{"compound": "gas-phase reaction Zr(N(CH3)2)4 + cyclo[CH2SiH2CH2SiH2] → Zr(CH2SiH2CH2SiH2N(CH3)2)(N(CH3)2)3", "system": "second reactant: a molecular model of a carbosilane ring of two Si; surface modeled: a low-k organosilicate", "method": "r²SCAN-D4//ωB97X-D3(BJ)", "remark": "not checked against measurements; the new group bends back onto the metal, which a surface may not allow", "enthalpy of reaction at 298 K [kJ/mol]": -73.7}
{"compound": "amorphous Si3N4 with surface densities of 4.3 NH2 and 4.3 NH per nm²", "system": "RuO4 adsorbed on a full inhibitor layer of 2,2,6,6-tetramethyl-3,5-heptanedione (enol) (bound by Hthd + NH2* → C11H19O2* + NH3; 1.7 per nm²), 1.16 nm² supercell, gas pressure 10 Pa", "method": "transition-state theory on r²SCAN+rVV10", "remark": "not checked against measurements; its electronic state is in doubt; one patch of a glass that a learned potential made; the slab has a lower form; with estimated vibrations", "log10 of the equilibrium fractional coverage of the molecular (non-dissociated) precursor state at 250 °C, ignoring its reactions": -7.0}
{"compound": "a free-standing (100) film of 6 cation layers cut from θ (C2/m) Al2O3", "system": "indexed on a 11.8 × 2.9 × 5.6 Å cell, 2×1 cell, with 5 H2O taken up on each face per 33 Å² cell", "method": "one-shot HSE06 on r²SCAN+rVV10 orbitals and geometries", "remark": "not checked against measurements; some molecules are loosely bound and turn easily; sensitive to the arrangement of H; the k-mesh can miss a band edge", "EA (bulk band edge, higher-vacuum-level surface) [eV]": -0.95, "electron affinity χ of the lower-E_vac face, referenced to the bulk conduction band minimum [eV]": -0.98}
{"compound": "orthorhombic W2CoB2", "space_group": "#71", "system": "relaxed using the r2SCAN functional, a the shortest axis and c the longest", "method": "r²SCAN + spin-orbit coupling + Boltzmann transport with a constant mean free path", "remark": "the same calculation in r2SCAN missed its lab check; the mean Hall coefficient's sign depends on the scattering that is assumed", "weak-field ordinary Hall coefficient at 295 K with the magnetic field along the a axis [×10⁻¹⁰ m³/C]": 1.16, "ordinary low-field Hall coefficient RH for B ∥ b at 295 K (negative for electrons) [×10⁻¹⁰ m³/C]": -0.623, "295 K low-field ordinary Hall coefficient (B along c, electrons negative, holes positive) [×10⁻¹⁰ m³/C]": 1.55, "orientation-averaged normal Hall coefficient at 295 K (low field, negative for n-type conduction) [×10⁻¹⁰ m³/C]": 0.699}
{"compound": "anatase TiO2", "space_group": "I41/amd", "system": "Co migration by the interstitial mechanism, path: the lowest for long-range travel, charge +3", "method": "r²SCAN", "remark": "a rival form or path lies close; the supercell may bias an open shell's anisotropy; not checked against measurements", "migration barrier at a hydrostatic volumetric strain of -1.5% [eV]": 0.923, "migration barrier at a hydrostatic volumetric strain of +1.5% [eV]": 0.873, "hopping barrier for (001) biaxial strain of -2% [eV]": 0.921, "hopping barrier for (001) biaxial strain of +2% [eV]": 0.889, "Em under [100] uniaxial stress at -1% strain (most favourable orientation) [eV]": 0.868, "Em under [100] uniaxial stress at +1% strain (most favourable orientation) [eV]": 0.856}
{"compound": "amorphous In-Ga-Zn oxide (In:Ga:Zn = 1:1:4)", "system": "O atom (neighbours Zn at 1.94 Å (which has 4 O), Zn at 1.94 Å (4 O), Zn at 1.94 Å (4 O), Zn at 2.27 Å (5 O)), defect-free, quenched sample 3, 1 eV broadening, energy scale calibrated to ZnO's measured peak", "method": "r²SCAN with half a core hole", "remark": "not checked against measurements; a learned potential made the glass", "cross section at the 1st of 3 maxima in the O K-edge NEXAFS spectrum [Mb]": 0.77, "σ_abs at O K-edge peak 2 of 3 [Mb]": 1.10, "peak absorption cross section σ_peak at the oxygen K edge (3rd peak out of 3) [Mb]": 0.73}
{"compound": "4H-SiC(11-20) with H on all other sites", "system": "reaction SiH3* → SiH3(g) (desorption of a radical) at a surface Si atom, neighbouring C atom carrying H, lateral cell area 1.07 nm²", "method": "rev-vdW-DF2//r²SCAN+rVV10", "remark": "not checked against measurements", "desorption energy, ΔE_des [eV]": 3.10}
{"compound": "GaP (gallium monophosphide)", "system": "Sn replacing Ga (Sn_Ga), defect charge of +1", "method": "PBEsol", "on-site IFC of Sn (isotropic) [eV/Å²]": 12.2}
{"compound": "amorphous InGaZnO4 cooled from the melt at 270 K/ps", "system": "O atom (bonded to 1 In, 1 Ga and 1 Zn at 1.85 to 2.03 Å), pristine, quenched model 1", "method": "r²SCAN with semicore states", "remark": "such values missed their lab check; a learned potential made the glass", "¹⁷O quadrupole coupling constant (C_Q) [MHz]": 4.25}
{"compound": "amorphous SiO2 with 4.1 OH/nm²", "system": "reaction O-H* + Mo(PhEt)2 → O-Mo(PhEt)(PhEt·H)* (Mo(PhEt)2 = bis(ethylbenzene)molybdenum) at a full inhibitor layer of butylphosphonic acid (bound by BuPO3H2 + OH* → PC4H10O3* + H2O; 3.4 per nm²), less one molecule per cell,, 1.45 nm² periodic slab model", "method": "rev-vdW-DF2//r²SCAN+rVV10", "remark": "not checked against measurements; a spectator ligand has slipped on or left its metal; one patch of a glass that a learned potential made; the slab has a lower form", "reaction energy with the products still adsorbed, referenced to the separated reactants [eV]": 0.38}
{"compound": "adsorbed NH on the (111) surface of copper", "system": "periodic surface cell of 0.9 square nanometres", "method": "r²SCAN+rVV10//rev-vdW-DF2", "remark": "at best metastable in rev-vdW-DF2; lies above a mixture of thinner and denser layers in rev-vdW-DF2; may be far too high, as forms that rebuild the surface were set aside", "average formation energy per adsorbed species at 12.2 per square nanometre, relative to NH3 and H2 in the gas phase [eV]": 1.62}
{"compound": "polar orthorhombic (Pca21) HfO2", "system": "(001) film at +1% biaxial strain, single domain, axis 1 the long one and 3 along the polarization as counted from fluorite", "method": "r²SCAN+rVV10", "remark": "not checked against measurements", "elastic tensor component C44 [GPa]": 97, "elastic tensor component C55 [GPa]": 92, "elastic tensor component C66 [GPa]": 132}